DFT results

Task: estimate the HSE06 hybrid DFT result for a pair made of gallium-site manganese and the nitrogen self-interstitial in gallium nitride (GaN) (charge +1, spin 2, about Cs symmetry, nucleus: Ga with 4 N at 1.89 to 1.91 Å, 3.54 Å from the atom with the most spin) (remark: a state with opposed spins is lower; not HSE06's ground state; the isotropic part lacks core polarization).
Answer: principal ⁶⁹Ga hyperfine value (smallest in size) -12.9 MHz, principal ⁶⁹Ga hyperfine value (middle in size) -13.1 MHz and principal ⁶⁹Ga hyperfine value (largest in size) -17.3 MHz